First-principles data

Q: What does PBE give for ordered Ga0.2Al0.8P0.8As0.2 (space group Cm)?
A: The vL (polycrystal) is 6.921 km/s, the S-wave velocity of the polycrystalline material is 3.975 km/s and the θD from the mean sound velocity is 473.6 K.

Task: estimate the PBEsol result for rock-salt InN (space group Fm-3m).
Answer: length of lattice vector a 4.648 Å

Task: estimate the PET-OMAD-S (machine-learned potential) result for Nb6AsP5 (space group Imm2).
Answer: lowest q = 0 optical phonon frequency ν_opt (minus sign if imaginary) 118.3 cm^-1

Q: What does PBEsol give for a neutral Al-site vacancy (V_Al) in Cu3In2AlO6 (space group P-3m1) (supercell of 48 atoms)?
A: The average outward displacement of the defect's nearest neighbors is 0.252 Å and the maximum host-atom displacement Δr_max is 0.262 Å.

Q: What does HSE06 give for a Li5NCl2(11-20) slab (space group R-3m) (9.0 Å slab)?
A: The ionization potential is 4.13 eV.

Q: What does PBEsol give for Zn2STe (space group P3m1)?
A: The length of lattice vector a is 4.032 Å, the unit-cell parameter c is 6.634 Å, the D_calc is 5.163 g/cc, the mean nearest-neighbour (NN) spacing is 2.399 Å and the average distance from Zn to its 4 nearest neighbors is 2.481 Å.

Q: What does MACE-MPA-0+D3(BJ) (machine-learned potential) give for ZnCd4HgS6 (space group Pm)?
A: The atomic volume is 24.3 A^3/atom.

Task: estimate the SCAN result for a neutral O-site vacancy (V_O) in magnesium monoxide (MgO) (supercell of 32 atoms).
Answer: calculated largest gap near EF 3.815 eV and calculated electronic gap between occupied and empty levels 3.815 eV
When undoped MgO (rock-salt, Fm-3m) is measured, the band gap is 7.8 eV (approximate).

Task: estimate the PBE+D3(BJ) result for Cl substituting for I (Cl_I) (site 2 of 2) in ordered RuBr1.5I1.5 (space group Amm2) (1/12 substitution) (remark: doubtful).
Answer: mean density of states in a window of roughly ±0.4 eV centred on EF 0.630 states/eV per atom

Task: estimate the PBEsol result for HfTi2N3 (space group Immm).
Answer: mean density of states in a window of roughly ±0.2 eV centred on EF 0.393 states/eV per atom

Task: estimate the PBE result for elemental silicon (Si) (space group I41/amd) (+1% biaxial strain in the (001) plane).
Answer: length of lattice vector a 3.906 Å and unit-cell parameter c 5.440 Å

Q: What does HSE06 give for a 2D slab of arsenic(III) selenide (As2Se3) (space group P21/c) (2 layers thick)?
A: The electron affinity (EA) is 3.77 eV.